First-principles data

compound	space group	system	theory	remark	result	experimental value
NiIr2La2	Immm	(001) plane strained biaxially by +4.5%	HSE06 hybrid DFT	-	density of states within about 0.2 eV of the Fermi level 0.400 states/eV per atom; energy relative to the unstrained cell 53.14 meV/atom; mean in-plane stress, positive in tension 8.325 GPa	-
LiScTe2	P-3m1	-	DFT-LDA	doubtful: the gap is so narrow that the bands may be inverted	mean electron mass 0.44 electron masses	-
HfBaP2	C2/m	-	GGA-PBEsol	-	volume 23.5 Å³ per atom	-
InP2O4Br	P4/mmm	-	GGA-PBEsol	-	lowest optical phonon at the zone centre (negative if imaginary) -412.5 cm⁻¹	-
SrGeP2O8	C2/m	+0.5% strain applied along the [010] axis	r2SCAN+D3(BJ)-ATM	-	mean electronic relative permittivity 2.807; long-wavelength refractive index (mean over directions) 1.675	-
AlGaN2	P3m1	-	PBEsol on HSE06 bands + SOC	-	hole mobility at 300 K (in the basal plane) 53.50 cm²/(V s); hole mobility at 300 K (along c) 21.69 cm²/(V s); hole mobility at 300 K (in the strained plane, on average) 37.59 cm²/(V s); hole mobility at 300 K (normal to the strained plane) 53.50 cm²/(V s)	Al0.5Ga0.5N (alloy, wurtzite, P63mc): hole mobility = 2.7 cm²/(V s) (film, 2.2e+17 carriers per cm³, p-type, Mg-doped, on AlN/sapphire template)
Sc6N3S2O	C2/m	-	DFT-LDA	doubtful: it includes the strain energy of another functional's geometry	energy of formation -2.61 eV per atom	-
PtTaSi	P63mc	-	optB88-vdW	-	density of states within about 0.2 eV of the Fermi level 0.657 states/eV per atom	-